* 4H-SiC covered by Hf0.6La0.4O1.54N0.17: r2SCAN (remark: a learned potential made the glass) dielectric film density 7.912 g/cm³, optical dielectric constant of the insulator 4.410
* Si covered by MgTiO3: r2SCAN (remark: a learned potential made the glass; this method failed its lab check) dielectric film density 3.357 g/cm³, optical dielectric constant of the insulator 3.924
* amorphous Hf0.5Si0.5O1.22N0.52 on Si: r2SCAN (remark: a learned potential made the glass; this method failed its lab check) dielectric film density 6.018 g/cm³, optical dielectric constant of the insulator 3.731
* amorphous Y2Zr2O7 on GaN: r2SCAN (remark: a learned potential made the glass) dielectric film density 5.109 g/cm³, optical dielectric constant of the insulator 4.062
* GaN covered by Ta0.6Ga0.4O2.1: r2SCAN (remark: a learned potential made the glass) dielectric film density 6.001 g/cm³, optical dielectric constant of the insulator 3.448
* 1L WSe2 covered by Hf0.7Al0.3O1.85: r2SCAN (remark: a learned potential made the glass; this method failed its lab check) dielectric film density 7.587 g/cm³, optical dielectric constant of the insulator 3.760
* 1L WSe2 covered by Sc0.6Zr0.4O1.7: r2SCAN (remark: a learned potential made the glass; this method failed its lab check) dielectric film density 4.376 g/cm³, optical dielectric constant of the insulator 4.329
* amorphous La0.9Be0.1O0.88N0.38 on GaN: r2SCAN (remark: a learned potential made the glass) dielectric film density 5.832 g/cm³, optical dielectric constant of the insulator 4.927